Computed values

PET-OMAD-S (machine-learned potential) predicts that MoRh2Al [No. 123] has a shear modulus (Hill average) of 127.0 GPa, a Young's modulus (Hill average) of 322.2 GPa, an elastic constant C11 of 417.0 GPa, an elastic constant C12 of 109.7 GPa, an elastic constant C13 of 175.7 GPa and an elastic constant C33 of 328.0 GPa.